r2SCAN on HSE06 geometries gives a Cr atom occupying an In lattice site in cubic indium oxide (charge 0, spin 3/2, on the In site with 6 O at a mean 2.18 Å, about S6 symmetry, nucleus: Cr with 6 O at 2.05 Å, part of the defect and with the most spin) (remark: not checked against measurements) a C_Q(⁵³Cr) of -5.60 MHz.

r2SCAN-D4//ωB97X-D3(BJ) predicts that the gas-phase dissociative electron attachment e⁻ + SiH3(OH) → SiH3 + OH⁻ (remark: not checked against measurements) has a thermodynamic energy threshold E_thr at 0 K of 3.37 eV.

GGA-PBEsol predicts that the band of the O-H stretch of hydrogen-bonded OH bonded to Si (the lower in wavenumber of 2 such; one mode per cell) at the reacting site after the step O-SiH3* + H2O → O-SiH2(OH)* + H2 (earlier: SiH3(NiPr2) binds at O-H and loses NiPr2 as HNiPr2) on (101) surface of α-cristobalite SiO2 with 4.9 Q³ silanols/nm² (A_cell = 1.6 nm²) (remark: such values missed their lab check in r2SCAN+rVV10; the product may have lower forms) has a harmonic frequency ω of 3160 cm-1.

r2SCAN+rVV10 predicts that Al0.67Sc0.33N (wurtzite), Hf content 6.25% of cation sites, compensating cation vacancies 2.08% of cation sites (zero stress, one Al28Sc16Hf3N48 SQS supercell, coherent switching path through the planar layered-hexagonal structure) has a saddle-point volume per cation site of 22.58 Å3, a c/a ratio in the transition-state geometry of 1.289 and a calculated energy band gap (at the transition state) of 2.07 eV.